DFT results

amorphous In-Zn oxide (In:Zn = 5:1), In atom (bonded to 5 O; 1.98 Å from the defect) at an O vacancy holding one H (charge +1; as H on metal; the missing O was bonded to 3 In; nearest metals In at 1.9 Å, In at 2.0 Å, In at 2.1 Å, Zn at 3.5 Å and In at 3.5 Å) by HSE06 on r2SCAN geometries (remark: such values missed their lab check, which had only other elements; a learned potential made the glass; the sign means little, as η is near 1) -> C_Q(¹¹⁵In) -340 MHz
amorphous In-Ga mixed oxide with a molar In-to-Ga ratio of 3:1, In atom (bonded to 6 O; 3.88 Å from the defect) at an O vacancy (charge 0; the missing O was bonded to 2 In and 2 Ga; nearest metals Ga at 1.7 Å, In at 2.3 Å, Ga at 2.4 Å, In at 2.5 Å and Ga at 3.5 Å) by LAK on r2SCAN geometries (remark: such values missed their lab check, which had only other elements; a learned potential made the glass; the structure isn't a minimum in HSE06; it may ionize in a larger cell) -> C_Q(¹¹⁵In) -256 MHz
amorphous In-Ga-Zn oxide (In:Ga:Zn = 3:1:1), In atom (bonded to 5 O; to 6 O without the defect; 2.82 Å from the defect) at interstitial H (charge -1; as H on metal; nearest metals In at 1.8 Å, In at 2.2 Å, In at 2.8 Å, Ga at 3.6 Å and In at 3.6 Å) by HSE06 on r2SCAN geometries (remark: such values missed their lab check, which had only other elements; a learned potential made the glass; the structure isn't a minimum in HSE06; usually not the lowest form at this charge; includes a lasting rearrangement of the glass) -> C_Q(¹¹⁵In) 355 MHz
amorphous In-Ga mixed oxide with a molar In-to-Ga ratio of 2:1, In atom (bonded to 6 O; 3.50 Å from the defect) at an O vacancy (charge +2; the missing O was bonded to 4 In; nearest metals In at 2.2 Å, In at 2.4 Å, In at 2.6 Å, In at 2.7 Å and In at 3.5 Å) by HSE06 on r2SCAN geometries (remark: such values missed their lab check, which had only other elements; a learned potential made the glass; the sign means little, as η is near 1) -> C_Q(¹¹⁵In) -126 MHz